With rev-vdW-DF2, we obtain for the band of the umbrella of SiH3 bonded to Si (one mode per cell) at the reacting site after the step Si2H6(g) → Si2H5* + H* (at the two atoms of one dimer (bare Si and bare Si)) on otherwise H-covered Si(001)-2×1 (2.4 nm² cell) (remark: the product may have lower forms) an ω_harm of 838 1/cm.